First-principles data

According to r2SCAN+rVV10, AlSiCN (P3m1) has a bulk modulus B of 219 GPa.
According to r2SCAN, Cu3TiS4 (P-43m) has a bulk modulus B of 39 GPa.
At the r2SCAN+rVV10 level, SrMg5Pt2 (Immm) shows a bulk modulus B of 53 GPa.
At the r2SCAN level, Fe3Ir2 (I4/mmm) shows a bulk modulus B of 228 GPa.
At the r2SCAN level, Mn12Ge5 (I4/m) shows a bulk modulus B of 73 GPa.
According to PBEsol, CaNi4B (P6/mmm) has a bulk modulus B of 154 GPa.
According to PBEsol, Ta3AsTe3 (P63/m) has a bulk modulus B of 85 GPa.
At the r2SCAN level, ZrMoMn (Cmcm) shows a bulk modulus B of 143 GPa.
According to r2SCAN+rVV10, BaSi(PO4)2 (C2/m) has a bulk modulus B of 92 GPa.
According to r2SCAN+rVV10, Li2Ga7 (C2/m) has a bulk modulus B of 56 GPa.
According to r2SCAN+U+rVV10, Ti4TaO8 (C2/m) has a bulk modulus B of 92 GPa.
According to r2SCAN, ErIr3B2 (P6/mmm) has a bulk modulus B of 269 GPa.
According to r2SCAN+rVV10, ZrNiSi (Pnma) has a bulk modulus B of 177 GPa.
At the r2SCAN level, Ni3Ir7 (C2/m) shows a bulk modulus B of 312 GPa.
At the r2SCAN level, Sc5As3 (Pnma) shows a bulk modulus B of 91 GPa.
At the r2SCAN level, SrTi2O5 (C2) shows a bulk modulus B of 137 GPa.
At the r2SCAN+rVV10 level, LiSb2(PO4)3 (P21/c) shows a bulk modulus B of 56 GPa.
According to r2SCAN, KLiTe (P4/nmm) has a bulk modulus B of 21 GPa.
According to r2SCAN, Ca2NiAl4Sn2 (I4/mmm) has a bulk modulus B of 64 GPa.
At the r2SCAN+D4 level, Sb2Te2S (R-3m) shows a bulk modulus B of 29 GPa.
At the r2SCAN level, Ni4Pb3Sn (Pmmn) shows a bulk modulus B of 107 GPa.
According to r2SCAN, NdCo2B2 (I4/mmm) has a bulk modulus B of 151 GPa.
At the PBEsol level, Sc4Sb3Se (Cmmm) shows a bulk modulus B of 75 GPa.
At the r2SCAN+rVV10 level, Ag24PdP7Te32 (P1) shows a bulk modulus B of 36 GPa.